Calculated properties

We ran DFT (r2SCAN) on a Ga atom (bonded to 4 O; 3.80 Å from the defect) at an O vacancy holding two H (charge +2; as one H on metal and a hydroxyl; the missing O was bonded to 2 In and 2 Ga; nearest metals Ga at 1.8 Å, In at 2.0 Å, Ga at 2.4 Å, In at 2.6 Å and In at 3.7 Å) in a-InGaZnO4 obtained at a quenching rate of 270 K ps⁻¹ (remark: not checked against measurements; a learned potential made the glass; without the cell's charged background, about 0.2 eV higher per unit of positive charge; with the core hole its sign may differ) and found that its initial-state Ga 1s binding-energy shift (relative to its element's mean in the defect-free film) is 0.07 eV and its initial-state Ga 1s binding-energy shift (relative to the same atom without the defect) is 0.12 eV.